{"compound": "orthorhombic BaI2", "space_group": "Pnma", "method": "DFT-PBEsol", "(∂Eg/∂T)_V at T ≈ 300 K (fixed cell) [meV/K]": -1.370, "clamped-ion dielectric permittivity within GGA-PBEsol": 4.5, "ε0 (PBEsol)": 13.7, "⟨ħω⟩ of the polar modes (PBEsol) [meV]": 11}
{"compound": "Au3NbTe4", "space_group": "P-43m", "method": "DFT-PBEsol", "(∂Eg/∂T)_V at T ≈ 300 K (fixed cell) [meV/K]": -0.312, "clamped-ion dielectric permittivity within GGA-PBEsol": 11.3, "ε0 (PBEsol)": 12.3, "⟨ħω⟩ of the polar modes (PBEsol) [meV]": 10}